With r2SCAN, we obtain for a Sr substitutional on Ca in orthorhombic Ca2BiNbO6 (calcium bismuth niobium oxide) (No. 38) (1/8 substitution) a substitution energy of -0.03 eV.

With PBEsol, we obtain for the (010) face of monoclinic AgCu4Al5 intermetallic (No. 8) (8.2 Å thick film) a surface energy of 1.36 J/m².